Computed values

formula; system; theory; remark; centre-of-mass distance to the sheet's mid-plane [Å]; in-plane separation between the molecular center of mass (COM) and the center of the defect [Å]; acute angle between the molecule's axis and the sheet's normal [degrees]; net Bader charge on the molecule [e]; minimum Cl(molecule)–C(membrane) separation [Å]; minimum Cl(molecule)–H(membrane) separation [Å]
free-standing porous graphene (one hexagon of six atoms removed, all 6 edge atoms singly H-terminated) with one Cl2 molecule on it; in its physisorption well; r²SCAN+rVV10; the molecule can also react with the sheet; 2.74; 0.20; 56; -0.06; 3.03; 2.68